First-principles data

According to r2SCAN, monoclinic Al9 Co2 (space group P21/c) has a ΔE_f of -0.28 eV atom⁻¹. In the lab, it shows a formation enthalpy of -330 kJ/mol. At the r2SCAN level, rhombohedral ordered Ga1.5Al0.5O3 (space group R3) shows a ΔE_f of -2.37 eV atom⁻¹. At the r2SCAN+rVV10 level, monoclinic Nb1 P5 Ti3 (space group P21/m) shows a ΔE_f of -1.10 eV atom⁻¹. At the r2SCAN+rVV10 level, monoclinic O1 Rh1 Se1 (space group P21/c) shows a ΔE_f of -0.56 eV atom⁻¹. According to r2SCAN, Ge2Si (space group P-3m1) has a ΔE_f of 0.01 eV atom⁻¹. At the r2SCAN+U level, orthorhombic Al1 B1 O4 V1 (space group Pnma) shows a ΔE_f of -2.78 eV atom⁻¹. At the r2SCAN level, orthorhombic Al1 Hf1 Mn1 (space group Imma) shows a ΔE_f of -0.39 eV atom⁻¹. According to r2SCAN, monoclinic ordered Ta0.5Nb0.5Os4 (space group C2) has a ΔE_f of -0.05 eV atom⁻¹. At the HSE06 level, CoBr2 (space group Pna21) shows a ΔE_f of -0.97 eV atom⁻¹. Experiment gives CoBr2 (CdI2 type, P-3m1) a formation enthalpy of -55 kcal/mol, or -0.795 eV/atom. According to r2SCAN, orthorhombic Au1 Ru3 Sc1 (space group Pbcm) has a ΔE_f of -0.31 eV atom⁻¹. According to r2SCAN, cubic B1 Ni1 Y1 (space group P213) (no spin) has a ΔE_f of -0.48 eV atom⁻¹. At the r2SCAN level, trigonal S4 Ti1 V3 (space group P-3m1) shows a ΔE_f of -1.36 eV atom⁻¹. According to r2SCAN, BaMnSbSe4 (space group C2/m) has a ΔE_f of -1.05 eV atom⁻¹. At the SCAN level, Sc2(CN2)3 (space group R-3c) shows a ΔE_f of -0.88 eV atom⁻¹. According to r2SCAN+rVV10, cubic vanadium(IV) selenide (space group Pa-3) has a ΔE_f of -0.82 eV atom⁻¹. At the r2SCAN level, monoclinic ordered In0.25Al0.75N (space group Pc) shows a ΔE_f of -1.21 eV atom⁻¹. According to r2SCAN, Cs5Au5HgBi4 (space group P2/c) has a ΔE_f of -0.41 eV atom⁻¹. At the r2SCAN level, monoclinic Cr2 Cu1 V1 (space group P21/m) shows a ΔE_f of 0.01 eV atom⁻¹. At the r2SCAN+U+rVV10 level, triclinic Ni1 O6 Sn1 Zr1 (space group P-1) shows a ΔE_f of -2.06 eV atom⁻¹. At the r2SCAN+rVV10 level, monoclinic Si1 Sn2 Te6 (space group Cm) shows a ΔE_f of -0.04 eV atom⁻¹. At the r2SCAN+rVV10 level, YSnVS5 (space group Pm) shows a ΔE_f of -1.28 eV atom⁻¹. At the r2SCAN level, tetragonal Cr1 Rh2 V1 (space group I4/mmm) shows a ΔE_f of -0.26 eV atom⁻¹. At the r2SCAN+rVV10 level, LaBiRuO5 (space group P-1) shows a ΔE_f of -2.08 eV atom⁻¹. According to r2SCAN, monoclinic B1 N2 Ti1 (space group P21) has a ΔE_f of -1.59 eV atom⁻¹. At the r2SCAN level, KCu2Cl4F (space group P4/mmm) shows a ΔE_f of -1.24 eV atom⁻¹. At the r2SCAN level, Ba2ZnZrS5 (space group Pnma) shows a ΔE_f of -1.94 eV atom⁻¹. At the r2SCAN+rVV10 level, orthorhombic ordered ZrI1.5Br0.5 (space group Pmn21) shows a ΔE_f of -1.15 eV atom⁻¹. At the r2SCAN level, SrRuO5 (space group P-1) shows a ΔE_f of -1.54 eV atom⁻¹. According to r2SCAN+rVV10, monoclinic Mo1 Se5 Sn1 (space group C2) has a ΔE_f of -0.41 eV atom⁻¹. At the r2SCAN+U level, Ni3MoO6 (space group P-1) shows a ΔE_f of -1.50 eV atom⁻¹. At the r2SCAN+U level, monoclinic Au2 Cr1 O6 Pt1 (space group P2) shows a ΔE_f of -0.89 eV atom⁻¹. According to r2SCAN, LiNO3 (space group P6322) has a ΔE_f of -0.97 eV atom⁻¹. Experimentally, LiNO3 (R-3c) has a formation enthalpy of -483.1 kJ/mol (298 K).